* Ag2CuSn (space group Pmn21, No. 31), at 10 GPa: PBEsol N(E) within ~0.2 eV of EF 0.233 states/eV per atom
* NiTeSe (space group P3m1, No. 156), +2% uniaxial strain along [0001]: PW91 N(E) within ~0.2 eV of EF 0.488 states/eV per atom, mean carrier speed at the Fermi energy 5.140 10⁵ m/s, energy difference ΔE with respect to the unstrained lattice 0.935 meV atom⁻¹, uniaxial normal stress (compression negative) 0.793 GPa
* RuCo3Si4 (space group R3, No. 146), +4.5% biaxial strain in the (10-10) plane: AM05 N(E) within ~0.2 eV of EF 0.736 states/eV per atom, largest local spin magnetic moment μ_spin 0.001 Bohr magnetons
* Pt6GeSi2 (space group P-6, No. 174): r2SCAN N(E) within ~0.2 eV of EF 0.196 states/eV per atom
* Fe2Co3Ag3 (space group P4mm, No. 99), +2.4% uniaxial strain along [100]: AM05 N(E) within ~0.2 eV of EF 0.807 states/eV per atom, largest local spin magnetic moment μ_spin 2.951 Bohr magnetons
* NaLiMo2O4 (space group C2/m, No. 12), +1.6% biaxial strain in the (100) plane: LDA N(E) within ~0.2 eV of EF 0.120 states/eV per atom
* YCd3 (space group Fm-3m, No. 225), at 4 GPa: PBEsol N(E) within ~0.2 eV of EF 0.307 states/eV per atom, mean carrier speed at the Fermi energy 8.585 10⁵ m/s
* MoAg (space group Cmmm, No. 65), +2% uniaxial strain along [001]: PBE N(E) within ~0.2 eV of EF 0.737 states/eV per atom, energy difference ΔE with respect to the unstrained lattice 2.672 meV atom⁻¹, uniaxial normal stress (compression negative) 2.298 GPa
* WVO4 (space group Cmmm, No. 65): r2SCAN N(E) within ~0.2 eV of EF 0.289 states/eV per atom, degree of spin polarisation around EF 74.29 %, largest local spin magnetic moment μ_spin 1.797 Bohr magnetons
* palladium monoantimonide (space group Fm-3m, No. 225): WC N(E) within ~0.2 eV of EF 0.541 states/eV per atom, mean carrier speed at the Fermi energy 10.47 10⁵ m/s
* SnSi6C3 (space group Cm, No. 8), at 9 GPa: PBE N(E) within ~0.2 eV of EF 0.202 states/eV per atom
* HfNiGe2Si2 (space group F222, No. 22): r2SCAN N(E) within ~0.2 eV of EF 0.537 states/eV per atom